formula	system	functional	remark	result
InGaZnO4 in a low-density amorphous state at 4.75 g/cm³	O atom (bonded to 2 In and 1 Zn at 1.89 to 2.11 Å), melt-quench model no. 8, without defects	LAK on r²SCAN geometries	such values missed their lab check; a learned potential made the glass	nuclear quadrupole coupling constant C_Q of ¹⁷O 3.84 MHz
a-InGaZnO (In:Ga:Zn = 4:2:3)	O atom (bonded to 2 In and 1 Zn; 2.88 Å from the defect) at interstitial H (charge -1; as a hydroxyl; nearest metals Ga at 2.4 Å, Zn at 2.5 Å, Ga at 2.8 Å, Ga at 2.9 Å and In at 3.0 Å)	HSE06 on r²SCAN geometries	such values missed their lab check; a learned potential made the glass; it may ionize in a larger cell; metals trap two of the electrons, and in HSE06 such forms are almost never as stable as charge +1; includes a lasting rearrangement of the glass	nuclear quadrupole coupling constant C_Q of ¹⁷O 6.07 MHz
a-InGaZnO (In:Ga:Zn = 5:1:3)	O atom (bonded to 2 In and 2 Zn; 3.02 Å from the defect) at interstitial H (charge -1; as a hydroxyl; nearest metals Zn at 2.4 Å, In at 2.5 Å, In at 2.6 Å, In at 2.9 Å and In at 3.1 Å)	LAK on r²SCAN geometries	such values missed their lab check; a learned potential made the glass; it may ionize in a larger cell; metals trap two of the electrons, and in HSE06 such forms are almost never as stable as charge +1; includes a lasting rearrangement of the glass	nuclear quadrupole coupling constant C_Q of ¹⁷O 3.66 MHz
a-InGaZnO (In:Ga:Zn = 3:1:2)	O atom (bonded to 2 Ga and 1 Zn; 3.14 Å from the defect) at an O vacancy holding one H (charge -1; as H on metal; the missing O was bonded to 2 In and 1 Ga; nearest metals In at 2.0 Å, In at 2.3 Å, Ga at 2.4 Å, Ga at 3.0 Å and Zn at 3.5 Å)	HSE06 on r²SCAN geometries	such values missed their lab check; a learned potential made the glass; metals trap two of the electrons, and in HSE06 such forms are almost never as stable as charge +1	nuclear quadrupole coupling constant C_Q of ¹⁷O 5.69 MHz
amorphous In-Ga-Zn oxide (In:Ga:Zn = 2:2:1)	O atom (bonded to 3 In and 1 Ga at 1.92 to 2.37 Å), defect-free, quenched sample 4	r2SCAN meta-GGA	such values missed their lab check; a learned potential made the glass	nuclear quadrupole coupling constant C_Q of ¹⁷O 2.74 MHz; asymmetry parameter η of the electric field gradient tensor 0.82
amorphous In-Ga-Zn oxide (In:Ga:Zn = 1:2:1)	O atom (bonded to 2 Ga and 1 Zn; 3.58 Å from the defect) at an O vacancy (charge +2; the missing O was bonded to 2 In and 1 Ga; nearest metals Ga at 2.0 Å, In at 2.0 Å, In at 2.9 Å, In at 3.4 Å and Ga at 3.5 Å)	HSE06 on r²SCAN geometries	such values missed their lab check; a learned potential made the glass; includes a lasting rearrangement of the glass	nuclear quadrupole coupling constant C_Q of ¹⁷O 6.01 MHz
amorphous In-Ga-Zn oxide (In:Ga:Zn = 2:1:1)	O atom (bonded to 3 In and 1 Ga at 1.90 to 2.32 Å), defect-free, quenched sample 5	LAK on r²SCAN geometries	such values missed their lab check; a learned potential made the glass; the sign means little, as η is near 1	nuclear quadrupole coupling constant C_Q of ¹⁷O -1.46 MHz
amorphous In-Ga-Zn oxide (In:Ga:Zn = 1:3:2)	O atom (bonded to 2 In, 1 Ga and 1 Zn; 2.72 Å from the defect) at an O vacancy holding one H (charge -1; as H on metal; the missing O was bonded to 2 In and 1 Ga; nearest metals In at 1.4 Å, In at 1.8 Å, Ga at 2.3 Å, Zn at 3.4 Å and Zn at 3.4 Å)	LAK on r²SCAN geometries	such values missed their lab check; a learned potential made the glass; metals trap two of the electrons, and in HSE06 such forms are almost never as stable as charge +1	nuclear quadrupole coupling constant C_Q of ¹⁷O -2.69 MHz
amorphous In-Ga-Zn oxide (In:Ga:Zn = 1:3:6)	O atom (bonded to 1 Ga and 3 Zn; 3.47 Å from the defect) at an O vacancy holding one H (charge +1; as H on metal; the missing O was bonded to 1 In, 1 Ga and 2 Zn; nearest metals Ga at 1.9 Å, Zn at 2.0 Å, Zn at 2.4 Å, In at 2.8 Å and Zn at 3.6 Å)	HSE06 on r²SCAN geometries	such values missed their lab check; a learned potential made the glass	nuclear quadrupole coupling constant C_Q of ¹⁷O 3.31 MHz
a-InZnO (In:Zn = 1:1)	O atom (bonded to 3 In and 1 Zn; 3.01 Å from the defect) at an O vacancy (charge 0; the missing O was bonded to 1 In and 3 Zn; nearest metals Zn at 1.4 Å, Zn at 1.8 Å, Zn at 1.9 Å, In at 2.3 Å and Zn at 3.0 Å)	r2SCAN meta-GGA	such values missed their lab check; a learned potential made the glass	nuclear quadrupole coupling constant C_Q of ¹⁷O 2.29 MHz; asymmetry parameter η of the electric field gradient tensor 0.47
a-GaZnO (Ga:Zn = 5:1)	O atom (bonded to 3 Ga; 3.47 Å from the defect) at an O vacancy (charge +2; the missing O was bonded to 4 Ga; nearest metals Ga at 1.9 Å, Ga at 2.1 Å, Ga at 2.2 Å, Ga at 2.4 Å and Ga at 3.6 Å)	r2SCAN meta-GGA	such values missed their lab check; a learned potential made the glass	nuclear quadrupole coupling constant C_Q of ¹⁷O 5.47 MHz; asymmetry parameter η of the electric field gradient tensor 0.45
a-InGaZnO (In:Ga:Zn = 2:1:2)	O atom (bonded to 1 In, 1 Ga and 2 Zn; to 1 In, 1 Ga and 1 Zn without the defect; 3.46 Å from the defect) at an O vacancy holding one H (charge +1; as H on metal; the missing O was bonded to 1 In and 2 Ga; nearest metals Ga at 2.1 Å, Ga at 2.4 Å, In at 2.7 Å, Zn at 3.2 Å and Zn at 3.2 Å)	HSE06 on r²SCAN geometries	such values missed their lab check; a learned potential made the glass	nuclear quadrupole coupling constant C_Q of ¹⁷O 4.58 MHz
a-InGaZnO (In:Ga:Zn = 3:1:1)	O atom (bonded to 4 In; 2.85 Å from the defect) at interstitial H (charge +1; as a hydroxyl; nearest metals Zn at 2.4 Å, Zn at 2.4 Å, In at 2.6 Å, Zn at 2.8 Å and Zn at 2.9 Å)	r2SCAN meta-GGA	such values missed their lab check; a learned potential made the glass	nuclear quadrupole coupling constant C_Q of ¹⁷O 2.54 MHz; asymmetry parameter η of the electric field gradient tensor 0.87
amorphous In-Ga-Zn oxide (In:Ga:Zn = 4:1:1)	O atom (bonded to 3 In; 2.87 Å from the defect) at an O vacancy (charge +2; the missing O was bonded to 3 In and 1 Zn; nearest metals In at 2.3 Å, In at 2.4 Å, In at 2.4 Å, Zn at 2.7 Å and Ga at 3.6 Å)	HSE06 on r²SCAN geometries	such values missed their lab check; a learned potential made the glass; includes a lasting rearrangement of the glass	nuclear quadrupole coupling constant C_Q of ¹⁷O 4.24 MHz
amorphous In-Zn oxide (In:Zn = 1:3)	O atom (bonded to 1 In and 3 Zn; 3.47 Å from the defect) at an O vacancy (charge 0; the missing O was bonded to 1 In and 3 Zn; nearest metals Zn at 1.7 Å, In at 1.9 Å, Zn at 2.1 Å, Zn at 2.4 Å and Zn at 3.2 Å)	r2SCAN meta-GGA	such values missed their lab check; a learned potential made the glass; it may ionize in a larger cell	nuclear quadrupole coupling constant C_Q of ¹⁷O -2.62 MHz; asymmetry parameter η of the electric field gradient tensor 0.66
a-InZnO (In:Zn = 5:1)	O atom (bonded to 3 In and 1 Zn; 2.96 Å from the defect) at an O vacancy (charge 0; the missing O was bonded to 3 In; nearest metals In at 1.9 Å, In at 2.5 Å, In at 2.5 Å, In at 3.1 Å and In at 3.3 Å)	HSE06 on r²SCAN geometries	such values missed their lab check; a learned potential made the glass; it may ionize in a larger cell; the sign means little, as η is near 1	nuclear quadrupole coupling constant C_Q of ¹⁷O -3.59 MHz
amorphous In-Ga-Zn oxide (In:Ga:Zn = 2:3:1)	O atom (bonded to 2 In, 1 Ga and 1 Zn; 3.47 Å from the defect) at interstitial H (charge +1; as a hydroxyl; nearest metals In at 2.7 Å, In at 2.8 Å, In at 2.9 Å, In at 2.9 Å and In at 3.0 Å)	LAK on r²SCAN geometries	such values missed their lab check; a learned potential made the glass	nuclear quadrupole coupling constant C_Q of ¹⁷O -1.37 MHz
amorphous In-Ga-Zn oxide (In:Ga:Zn = 1:1:4)	O atom (bonded to 1 In and 3 Zn; 3.89 Å from the defect) at an O vacancy (charge +2; the missing O was bonded to 1 In, 1 Ga and 1 Zn; nearest metals In at 2.3 Å, Zn at 2.5 Å, Ga at 2.7 Å, In at 3.4 Å and In at 3.5 Å)	HSE06 on r²SCAN geometries	such values missed their lab check; a learned potential made the glass	nuclear quadrupole coupling constant C_Q of ¹⁷O -2.79 MHz
a-GaZnO (Ga:Zn = 1:1)	O atom (bonded to 2 Ga and 2 Zn; 3.67 Å from the defect) at an O vacancy (charge 0; the missing O was bonded to 2 Ga and 2 Zn; nearest metals Zn at 1.7 Å, Ga at 1.8 Å, Ga at 1.8 Å, Zn at 2.6 Å and Zn at 3.1 Å)	r2SCAN meta-GGA	such values missed their lab check; a learned potential made the glass	nuclear quadrupole coupling constant C_Q of ¹⁷O -3.26 MHz; asymmetry parameter η of the electric field gradient tensor 0.27
Ga2O3 (amorphous)	O atom (bonded to 3 Ga; 3.10 Å from the defect) at an O vacancy (charge +2; the missing O was bonded to 4 Ga; nearest metals Ga at 1.9 Å, Ga at 2.1 Å, Ga at 2.4 Å, Ga at 2.6 Å and Ga at 3.1 Å)	r2SCAN meta-GGA	such values missed their lab check; a learned potential made the glass	nuclear quadrupole coupling constant C_Q of ¹⁷O 5.26 MHz; asymmetry parameter η of the electric field gradient tensor 0.59
a-InGaZnO (In:Ga:Zn = 1:4:1)	O atom (neighbours Ga at 1.91 Å (which has 5 O), Ga at 1.98 Å (6 O), In at 2.13 Å (5 O); 2.95 Å from the defect) at an O vacancy holding one H (charge -1; as H on metal; the missing O was bonded to 3 Ga; nearest metals Ga at 1.8 Å, Ga at 2.2 Å, Ga at 2.4 Å, Ga at 2.8 Å and Zn at 3.2 Å)	r2SCAN meta-GGA	such values missed their lab check; a learned potential made the glass; it may ionize in a larger cell; metals trap two of the electrons, and in HSE06 such forms are almost never as stable as charge +1	nuclear quadrupole coupling constant C_Q of ¹⁷O 4.61 MHz; asymmetry parameter η of the electric field gradient tensor 0.35
amorphous Ga-Zn oxide (Ga:Zn = 2:1)	O atom (bonded to 2 Ga and 2 Zn; to 1 Ga and 2 Zn without the defect; 3.93 Å from the defect) at interstitial H (charge -1; as H on metal; nearest metals Zn at 1.7 Å, Zn at 1.8 Å, Zn at 1.9 Å, Ga at 3.1 Å and Ga at 3.5 Å)	r2SCAN meta-GGA	such values missed their lab check; a learned potential made the glass; usually not the lowest form at this charge; includes a lasting rearrangement of the glass	nuclear quadrupole coupling constant C_Q of ¹⁷O 2.92 MHz; asymmetry parameter η of the electric field gradient tensor 0.21
a-InZnO (In:Zn = 1:2)	O atom (neighbours Zn at 1.91 Å (which has 4 O), Zn at 1.95 Å (3 O), Zn at 1.98 Å (4 O), In at 2.15 Å (6 O); 2.37 Å from the defect) at an O vacancy holding one H (charge -1; as H on metal; the missing O was bonded to 2 In and 2 Zn; nearest metals Zn at 1.9 Å, Zn at 2.0 Å, In at 2.2 Å, In at 2.4 Å and Zn at 3.3 Å)	r2SCAN meta-GGA	such values missed their lab check; a learned potential made the glass; it may ionize in a larger cell; metals trap two of the electrons, and in HSE06 such forms are almost never as stable as charge +1; the sign means little, as η is near 1	nuclear quadrupole coupling constant C_Q of ¹⁷O 2.50 MHz; asymmetry parameter η of the electric field gradient tensor 0.95